Simulation summary

[r2SCAN meta-GGA] monoclinic Au1 Na1 O14 S4 (No. 14), gold-197 Mössbauer spectra: Mössbauer quadrupole splitting of gold = -0.99 mm/s, zz component of the Au electric-field-gradient tensor in its principal axis system = -8.99 ×10²¹ V/m², Au-site field-gradient asymmetry parameter = 0.45
[r2SCAN meta-GGA] tetragonal Au1 Sn2 Sr1 Zn1 (No. 119), gold-197 Mössbauer spectra: Mössbauer quadrupole splitting of gold = -1.07 mm/s, zz component of the Au electric-field-gradient tensor in its principal axis system = -10.1 ×10²¹ V/m², Au-site field-gradient asymmetry parameter = 0.00
[r2SCAN meta-GGA] tetragonal Ge4 Ir1 Ru3 Y2 (No. 115), iridium-193 Mössbauer spectra: Mössbauer quadrupole splitting of iridium = 1.10 mm/s, zz component of the Ir electric-field-gradient tensor in its principal axis system = 7.11 ×10²¹ V/m², Ir-site field-gradient asymmetry parameter = 0.00
[r2SCAN meta-GGA] tetragonal Au2 Cu5 Ga1 (No. 139), gold-197 Mössbauer spectra: Mössbauer quadrupole splitting of gold = -0.03 mm/s
[r2SCAN meta-GGA] La4NiIr2 (C2/m), 193Ir Mössbauer spectrum: Mössbauer quadrupole splitting of iridium = -4.08 mm/s, zz component of the Ir electric-field-gradient tensor in its principal axis system = -26.4 ×10²¹ V/m², Ir-site field-gradient asymmetry parameter = 0.12
[r²SCAN+rVV10] monoclinic Au1 Br1 Cs3 I1 (No. 11), gold-197 Mössbauer spectra: Mössbauer quadrupole splitting of gold = 2.81 mm/s, zz component of the Au electric-field-gradient tensor in its principal axis system = 23.1 ×10²¹ V/m², Au-site field-gradient asymmetry parameter = 0.97
[r2SCAN meta-GGA] hexagonal Au1 C2 P1 Zr4 (No. 187), gold-197 Mössbauer spectra: Mössbauer quadrupole splitting of gold = -2.27 mm/s, zz component of the Au electric-field-gradient tensor in its principal axis system = -21.4 ×10²¹ V/m², Au-site field-gradient asymmetry parameter = 0.00
[r2SCAN meta-GGA] tetragonal Ir1 Pt2 Zr1 (No. 123), iridium-193 Mössbauer spectra: Mössbauer quadrupole splitting of iridium = -0.86 mm/s, zz component of the Ir electric-field-gradient tensor in its principal axis system = -5.57 ×10²¹ V/m², Ir-site field-gradient asymmetry parameter = 0.00
[r2SCAN meta-GGA] monoclinic Au2 Ga4 Hf3 (No. 12), gold-197 Mössbauer spectra: Mössbauer quadrupole splitting of gold = 1.14 mm/s, zz component of the Au electric-field-gradient tensor in its principal axis system = 10.8 ×10²¹ V/m², Au-site field-gradient asymmetry parameter = 0.11
[r2SCAN meta-GGA] hexagonal Au3 Eu7 (No. 186), gold-197 Mössbauer spectra: Mössbauer quadrupole splitting of gold = 1.43 mm/s, zz component of the Au electric-field-gradient tensor in its principal axis system = 13.5 ×10²¹ V/m², Au-site field-gradient asymmetry parameter = 0.05
[r²SCAN+rVV10] monoclinic Au1 Ba1 Pd1 Sb2 (No. 11), gold-197 Mössbauer spectra: Mössbauer quadrupole splitting of gold = -0.45 mm/s, zz component of the Au electric-field-gradient tensor in its principal axis system = -4.28 ×10²¹ V/m², Au-site field-gradient asymmetry parameter = 0.06
[r2SCAN meta-GGA] Ca3IrZn (P21/c), 193Ir Mössbauer spectrum: Mössbauer quadrupole splitting of iridium = -2.54 mm/s, zz component of the Ir electric-field-gradient tensor in its principal axis system = -15.6 ×10²¹ V/m², Ir-site field-gradient asymmetry parameter = 0.57